Computed values

MnFeCo₆ [Amm2]
functional: r2SCAN
cell volume per atom: 11.4 Å^3/atom